PET-OMAD-S (machine-learned potential) predicts that C4Si2VW in P3m1, No. 156 has a lowest optical phonon frequency at Γ (imaginary shown as negative) of 82.49 cm⁻¹.

PET-MAD-S 1.6 (machine-learned potential) gives BiGe2Sr in P4/mmm, No. 123 a lowest optical phonon frequency at Γ (imaginary shown as negative) of -96.12 cm⁻¹.

DFT (PBEsol) gives GeHfO8Ti2 in Imm2, No. 44 a lowest optical phonon frequency at Γ (imaginary shown as negative) of -115.0 cm⁻¹.

MACE-MPA-0 (machine-learned potential) predicts that Ba3HfZr2O9 in P-3m1 (+1.12% shear strain between [0001] and [11-20]) has a lowest optical phonon frequency at Γ (imaginary shown as negative) of 82.01 cm⁻¹.

DFT (PBEsol) gives InN6Sc5 in P-3m1, No. 164 a lowest optical phonon frequency at Γ (imaginary shown as negative) of 91.87 cm⁻¹.

DFT (r2SCAN) gives ditantalum silicide in I4/mcm, No. 140 (+3% equibiaxial strain in (001)) a lowest optical phonon frequency at Γ (imaginary shown as negative) of 108.4 cm⁻¹.

HSE06+D3 predicts that HP1-silicon disulfide (+1.6% [010] uniaxial strain) has a lowest optical phonon frequency at Γ (imaginary shown as negative) of 76.81 cm⁻¹.

DFT (PBEsol) predicts that Al3PtRu2 in Cmmm, No. 65 (at 1.5 gigapascals) has a lowest optical phonon frequency at Γ (imaginary shown as negative) of 113.0 cm⁻¹.

PBE0 predicts that MgN4Sc2Zr in I-42m, No. 121 has a lowest optical phonon frequency at Γ (imaginary shown as negative) of 229.9 cm⁻¹.

DFT (r2SCAN) predicts that Al2CuPSe2 in I-4m2, No. 119 has a lowest optical phonon frequency at Γ (imaginary shown as negative) of 69.52 cm⁻¹, an average lattice thermal conductivity at room temperature of 8.696 W m⁻¹ K⁻¹, a basal-plane (⊥ c) lattice thermal conductivity at room temperature of 10.57 W m⁻¹ K⁻¹ and a directionally averaged lattice thermal conductivity at room temperature without isotope scattering of 8.830 W m⁻¹ K⁻¹.

DFT (PBEsol) predicts that AsPtZn in F-43m, No. 216 has a lowest optical phonon frequency at Γ (imaginary shown as negative) of 135.9 cm⁻¹ and an electronic MFP λe (T = 300 K) of 3.641 nm.

SG4 predicts that Na2PS4Tl in I-42m, No. 121 has a lowest optical phonon frequency at Γ (imaginary shown as negative) of 34.86 cm⁻¹, a ⟨ε∞⟩ of 5.070, an isotropically averaged refractive index n(λ → ∞) of 2.252 and a birefringence n∥ − n⊥ relative to the optic axis of 0.173.

DFT (LDA) gives H6PdRb2 in Fm-3m, No. 225 a lowest optical phonon frequency at Γ (imaginary shown as negative) of 81.03 cm⁻¹, a ⟨ε∞⟩ of 3.013, an isotropically averaged refractive index n(λ → ∞) of 1.736 and a birefringence n∥ − n⊥ relative to the optic axis of 0.000.

PET-OMat-S (machine-learned potential) gives Li2SnTe4Zn in I-42m, No. 121 a lowest optical phonon frequency at Γ (imaginary shown as negative) of 48.07 cm⁻¹, an average lattice thermal conductivity at room temperature of 5.979 W m⁻¹ K⁻¹, a basal-plane (⊥ c) lattice thermal conductivity at room temperature of 7.111 W m⁻¹ K⁻¹, a lattice thermal conductivity κL along c at room temperature of 3.716 W m⁻¹ K⁻¹ and a directionally averaged lattice thermal conductivity at room temperature without isotope scattering of 6.154 W m⁻¹ K⁻¹.

DFT (PBEsol) gives AgSn2 in Fm-3m, No. 225 (-0.8% equibiaxial strain in (111)) a lowest optical phonon frequency at Γ (imaginary shown as negative) of 90.63 cm⁻¹.

DFT (r2SCAN) predicts that Zn6SeTe5 in R3 has a lowest optical phonon frequency at Γ (imaginary shown as negative) of 44.24 cm⁻¹, a ⟨ε∞⟩ of 7.485 and an isotropically averaged refractive index n(λ → ∞) of 2.736.